Computed values

| compound | space group | case | method | remark | result |
|---|---|---|---|---|---|
| uncovered (0001) face of cobalt | - | band of the Co-S stretch of S bonded to C and three Co (mixed with the motion of the slab's own bonds; one mode per cell) at the reacting site after the step EtSH → SEt* + H* (EtSH dissociates at a bond to H), simulation cell of 0.8 nm² | PBEsol | not checked against measurements; the product may have lower forms | infrared intensity (per cell, field normal to the surface) 0.0 km/mol |
| InGaZnO4 | P2/m | Li on Zn's site, with its cations ordered, net spin 1 μB at charge 0 and 0 μB at charge -1 | HSE06 + one-dimensional multiphonon theory | the carrier changes its orbital on the way; such values missed their lab check badly, and real capture can be far faster | direct multiphonon capture cross-section at 300 K (electron capture at charge 0) 1.3e-19 cm²; direct multiphonon capture cross-section at 150 K (electron capture at charge 0) 2e-20 cm²; direct multiphonon capture cross-section at 450 K (electron capture at charge 0) 5.7e-19 cm²; direct multiphonon capture coefficient at 300 K (electron capture at charge 0) 3.1e-12 cm³/s; activation energy of the capture cross-section near 300 K (electron capture at charge 0) 0.09 eV |